We ran ωB97M-V//ωB97X-D3(BJ) on electron-impact ion-pair formation from gas-phase GaCl(PH₃) giving Ga(PH₃)⁺ and Cl⁻ (remark: not checked against measurements) and found that its thermochemical threshold at 0 K is 6.44 eV. We ran r2SCAN+rVV10 on the reaction PH3(g) → PH2* + H* (dissociative adsorption) at the two atoms of the upper terrace's last dimer (bare Si and bare Si) on otherwise hydrogen-covered silicon (001)-(2×1) surface with SB steps in the rebonded configuration (cell cross-section 4.73 nm² parallel to the surface) and found that its interatomic distance of the newly created P-Si bond in the reaction product is 2.27 Å and its interatomic distance of the newly created H-Si bond in the reaction product is 1.50 Å. When the reaction Ru(dmbd)(CO)3 → Ru(dmbd)(CO)2* + CO* (Ru(dmbd)(CO)3 = tricarbonyl(2,3-dimethylbutadiene)ruthenium) at a full inhibitor layer of acetylacetone (enol) (bound by Hacac → C5H7O2* + ½ H2; 2.7 per nm²) on clean Cu(111) (lateral cell area 1.48 nm², under 10 Pa of gas) is calculated with transition-state theory on optB88-vdW//r2SCAN+rVV10 (remark: not checked against measurements; the inhibitors move aside, over an unknown barrier; with estimated vibrations), the activation energy of the reaction from the adsorbed state, from the local Arrhenius slope at 250 °C is 1.42 eV, the log10 of the forward rate constant from the adsorbed state (s⁻¹) at 250 °C is -2.6, the log10 of the reverse rate constant in s⁻¹ at 250 °C is 11.9 and the log10 of the gross forward rate per site in s⁻¹ at 250 °C, not corrected for the reverse reaction is -11.5. When the initial uptake of methoxo(methyl)bis(methylcyclopentadienyl)hafnium after the inhibitor bis(dimethylamino)dimethylsilane (100 Pa; a full layer wherever it stays) on adsorbate-free W(110) against non-crystalline Si₃N₄ with 4.3 NH₂ and 4.3 NH per square nanometre (at 10 Pa precursor) is calculated with transition-state theory on optB88-vdW//r2SCAN+rVV10 (no better than guessing on published processes) (remark: r2SCAN+rVV10 missed its lab check on sticking probabilities; first steps on ideal surfaces, not a film's selectivity; one patch of a glass that a learned potential made; the slab has a lower form; this approach missed its lab check on selectivity; uptake on W(110) may be too high), the log10 of the uptake selectivity for W(110) over Si₃N₄ (ratio of rates) at 150 °C is -4.8, the log10 of the uptake selectivity for W(110) over Si₃N₄ (ratio of rates) at 250 °C is -3.8 and the log10 of the uptake selectivity for W(110) over Si₃N₄ (ratio of rates) at 350 °C is -3.0. We ran HSE06 on r2SCAN+rVV10 geometries on an unsupported (110) nanosheet comprising 3 cationic layers of orthorhombic Pca21-ZrO₂ (bare slab, polar direction along c) (remark: not checked against measurements; the film left that phase as it relaxed, and what it became depends on the search) and found that its surface excess energy per unit area relative to the parent crystal, averaged over both sides is 1.428 J/m^2, its energy above the bulk monoclinic (P21/c) polymorph is 1166.6 meV per cation and its absolute vacuum-level difference between the two surfaces is 0.00 eV. We ran HSE on C on N's site next to a vacancy of N in Si2N2O (space group Cmc21) (charge -1, spin 1/2, about C1 symmetry, nucleus: C with 3 Si at 1.76 Å, part of the defect, 3.06 Å from the atom with the most spin) and found that its isotropic ¹³C hyperfine coupling constant is -3.91 MHz, its dipolar ¹³C hyperfine coupling constant T (A∥ = a_iso + 2T) is -0.52 MHz, its spin-up minus spin-down electron count in the atom's Voronoi cell is -0.004 electrons, its atomic s spin population ρs (PAW sphere) is -0.001 electrons and its site-projected net spin of p character (PAW sphere) is -0.004 electrons. We ran PBE0-D3(BJ)//ωB97X-D3(BJ) on gaseous MoCl2(PMe3)2 (name: dichlorobis(trimethylphosphine)molybdenum) (remark: not checked against measurements; a ground state's spin is unsure) and found that its vertical IE is 6.62 eV, its adiabatic ionization energy (AIE) is 5.83 eV, its vertical EA is 0.30 eV, its adiabatic electron affinity (EA_a) is 0.58 eV and its anion VDE is 1.04 eV. We ran ωB97M-V without VV10//ωB97X-D3(BJ) on gaseous AlH3(thf) (name: trihydrido(tetrahydrofuran)aluminium) and found that its total dipole moment is 5.97 D. We ran r2SCAN+rVV10//rev-vdW-DF2 on a (102) slab of NiSi (space group Pnma) (outer planes as cut: Si/Si/Ni/Si at depths of 0.0/0.1/0.3/0.4 Å, axes: 5.2 × 3.4 × 5.6 Å) (remark: not checked against measurements) and found that its specific surface energy (at mid-range chemical potentials) is 2.70 J/m^2. We ran transition-state theory on r2SCAN+rVV10 on the reaction O-H* + HfCpCl3 → O-HfCl3* + CpH (HfCpCl3 = trichloro(cyclopentadienyl)hafnium) at a full inhibitor layer of bis(dimethylamino)dimethylsilane (bound by SiMe2(NMe2)2 + H* → SiC4H12N* + C2H7N; 2.1 per nm²), less one molecule per cell, on OH-terminated amorphous SiO₂ (4.1 OH nm⁻²) (lateral cell area 1.45 nm², under 10 Pa of gas) (remark: not checked against measurements; one patch of a glass that a learned potential made; the reference layer relaxed to a lower form; the slab has a lower form; with estimated vibrations) and found that its log10 of the site-normalised net rate (s⁻¹) at 150 °C, parallel reactions not considered is -12.5, its log10 of the site-normalised net rate (s⁻¹) at 250 °C, parallel reactions not considered is -10.6 and its log10 of the site-normalised net rate (s⁻¹) at 350 °C, parallel reactions not considered is -9.3. When Gd-substituted wurtzite Al₀.₈₃Sc₀.₁₇N (4.17% cation-site substitution) (zero stress, one Al₃₈Sc₈Gd₂N₄₈ special quasirandom structure (SQS)) is calculated with HSE (remark: this method missed its lab check; 4f levels left out), the computed energy band gap (counting any defect levels) is 4.89 eV. When atomic F adsorbed on bare Ni(111) (coverage 1.20 per nm²) is calculated with RPBE (remark: the same calculation in r2SCAN+rVV10 missed its lab check), the binding energy to the surface (negative if bound) is -3.67 eV and the energy of adsorption from half an isolated F₂ molecule is -2.69 eV.